First-principles data

Within DFT-LDA, TaCu [Pm-3m, cubic] is found to have a mean Fermi speed of 3.851 10⁵ m/s.
bismuth antimonide (BiSb) [Fm-3m, cubic] was studied in RPBE, where its mean Fermi speed equals 7.296 10⁵ m/s.
B1 zinc selenide was studied in r2SCAN meta-GGA, where its mean Fermi speed equals 4.433 10⁵ m/s.
Within DFT-LDA, simple cubic tin (remark: doubtful) is found to have a mean Fermi speed of 13.02 10⁵ m/s.